Computed values

| Compound | Case | Functional | Restoring force on MgF₂ at 8.86 fs [eV/Å] | Restoring force on MgF₂ at 18.44 fs [eV/Å] | Restoring force on MgF₂ at 28.82 fs [eV/Å] | Restoring force on MgF₂ at 41.1 fs [eV/Å] | Restoring force on MgF₂ at 57.71 fs [eV/Å] | Restoring force on MgF₂ at 78.86 fs [eV/Å] |
|---|---|---|---|---|---|---|---|---|
| initially bare MgO(100), then modified (O replaced by 2 F: 0.7 per nm²) | recoil ejection of MgF2 from the surface, kick along the outward normal to the group MgF2 as a whole with ligands that it shared with its neighbours, which has 4 Mg-O and 5 F-Mg bonds to the surface and whose Mg lies 1.41 Å below the highest atom, 1.41 nm² cell at 0 K, one trajectory after a recoil of 11.7 eV | r²SCAN molecular dynamics | 3.58 | 4.51 | 4.55 | 4.00 | 3.05 | 1.65 |